Calculated properties

In 3d5/2 in LaPdIn₂ (Cmcm, no. 63) was studied in hybrid DFT (HSE06), where its XPS binding energy referenced to EF equals 441.05 eV. Within DFT (r2SCAN), Ba 3d in Ba₅Ag₅Zn₂ (C2/m, no. 12) (reference: barium, in space group 229) is found to have a XPS binding energy referenced to EF of 780.21 eV, a core-level shift (CLS) of -0.29 eV, a core-level shift excluding final-state screening of -0.46 eV and a BE shift due to core-hole screening of 0.17 eV. O 1s in Sr₂Sc₂Si₂O (I4/mmm, no. 139) (reference: IrO2, in space group 136) was studied in DFT (r2SCAN), where its XPS binding energy referenced to EF equals 530.93 eV, its core-level shift (CLS) equals 0.93 eV, its core-level shift excluding final-state screening equals 0.27 eV and its BE shift due to core-hole screening equals 0.66 eV. C 1s in Nb₂AlC MAX phase (reference: graphite, in space group 194) was studied in DFT (r2SCAN), where its XPS binding energy referenced to EF equals 282.87 eV, its core-level shift (CLS) equals -1.53 eV, its core-level shift excluding final-state screening equals -0.35 eV and its BE shift due to core-hole screening equals -1.17 eV. Hf 4f in Hf₃Ge (P4₂/n, no. 86) (reference: hafnium, in space group 194) was studied in DFT (r2SCAN), where its XPS binding energy referenced to EF equals 13.94 eV, its core-level shift (CLS) equals -0.26 eV, its core-level shift excluding final-state screening equals -0.26 eV and its BE shift due to core-hole screening equals 0.01 eV. Fe 2p in kagome Fe₃Sn₂ (reference: LaFePO, in space group 129) was studied in DFT (r2SCAN), where its XPS binding energy referenced to EF equals 707.15 eV, its core-level shift (CLS) equals 0.35 eV, its core-level shift excluding final-state screening equals 0.28 eV and its BE shift due to core-hole screening equals 0.07 eV. Within hybrid DFT (HSE06), Si 2p3/2 in alpha-pentatantalum trisilicide (I4/mcm, no. 140) is found to have a XPS binding energy referenced to EF of 98.96 eV. Within DFT (r2SCAN), the Mo 3d core level of Mo2GaC MAX phase (P63/mmc) (reference: molybdenum, in space group 229) is found to have a XPS binding energy referenced to EF of 227.96 eV, a core-level shift (CLS) of 0.06 eV, a core-level shift excluding final-state screening of 0.29 eV and a BE shift due to core-hole screening of -0.23 eV. Sc 2p3/2 in ScMgPdGa (F4̄3m, no. 216) was studied in hybrid DFT (HSE06), where its XPS binding energy referenced to EF equals 398.35 eV. Ge 3d in Fe₂CoGe (F4̄3m, no. 216) (reference: germanium, in space group 227) was studied in DFT (r2SCAN), where its XPS binding energy referenced to EF equals 28.89 eV, its core-level shift (CLS) equals -0.47 eV, its core-level shift excluding final-state screening equals -0.14 eV and its BE shift due to core-hole screening equals -0.32 eV. N 1s in Ti₂InN MAX phase (reference: TiN, in space group 225) was studied in DFT (r2SCAN), where its XPS binding energy referenced to EF equals 397.61 eV, its core-level shift (CLS) equals 0.44 eV, its core-level shift excluding final-state screening equals 0.35 eV and its BE shift due to core-hole screening equals 0.09 eV. The C 1s core level of W2C (P-31m) (reference: graphite, in space group 194) was studied in DFT (r2SCAN), where its XPS binding energy referenced to EF equals 283.57 eV, its core-level shift (CLS) equals -0.83 eV, its core-level shift excluding final-state screening equals 0.25 eV and its BE shift due to core-hole screening equals -1.08 eV. C 1s in monoclinic Nb₆C₅ (reference: graphite, in space group 194) was studied in DFT (r2SCAN), where its XPS binding energy referenced to EF equals 282.95 eV, its core-level shift (CLS) equals -1.45 eV, its core-level shift excluding final-state screening equals -0.17 eV and its BE shift due to core-hole screening equals -1.27 eV. Si 2p3/2 in Mn5Si3-type Zr₅Si₃ was studied in hybrid DFT (HSE06), where its XPS binding energy referenced to EF equals 98.47 eV. The Nb 3d core level of C15 NbCr2 (Fd-3m) (reference: niobium, in space group 229) was studied in DFT (r2SCAN), where its XPS binding energy referenced to EF equals 203.12 eV, its core-level shift (CLS) equals 0.82 eV, its core-level shift excluding final-state screening equals 0.73 eV and its BE shift due to core-hole screening equals 0.09 eV. Ti 2p in gamma-TiCu (P4/nmm, no. 129) (reference: titanium, in space group 194) was studied in DFT (r2SCAN), where its XPS binding energy referenced to EF equals 453.77 eV, its core-level shift (CLS) equals -0.03 eV, its core-level shift excluding final-state screening equals -0.08 eV and its BE shift due to core-hole screening equals 0.05 eV.